Simulation summary

Formula & Symmetry & System & Functional & Calculated direct band gap [eV] \\
\hline
CdKLiSe$_{2}$ & P3m1, No. 156 & - & HSE06 & 2.067 \\
InN$_{3}$ScY & I4mm, No. 107 & (001)-plane biaxial strain: +1.6%, cell clamped out of plane & HSE06 & 1.801 \\